DFT results

* InGaAl4P6 (P3m1), -3% biaxial strain in the (0001) plane: GFN1-xTB (tight binding) E_strained − E_unstrained 19.45 meV per atom, average in-plane stress (σxx + σyy)/2 (tensile > 0) -4.872 GPa
* Al3BP3As (Pmm2), -1% biaxial strain in the (001) plane: GFN1-xTB (tight binding) E_strained − E_unstrained 1.424 meV per atom, average in-plane stress (σxx + σyy)/2 (tensile > 0) -1.226 GPa